[PBEsol] monoclinic Ga₂Al₆As₅Sb₃ in Cm, No. 8, V_As× (site 3 of 5), vs. pure elements, 48 atoms/cell (remark: doubtful: it relaxed to a cell whose proportions differ from the given one's by over 8%): defect formation energy = 3.34 eV